compound  space group  system  theory  remark  axial ⁹¹Zr hyperfine coupling b (A∥ = a + 2b) [MHz]
monoclinic zirconium oxide  P21/c, monoclinic  pair made of a Sc dopant on a Zr site and the H interstitial, charge +1, spin 1/2, about C1 symmetry, nucleus: Zr with 7 O at 2.02 to 2.29 Å, 2.18 Å from the atom with the most spin  r2SCAN on HSE06 geometries  a lower, rearranged state exists; the isotropic part lacks core polarization; in a test radical the isotropic part was over 25% off the all-electron value  0.43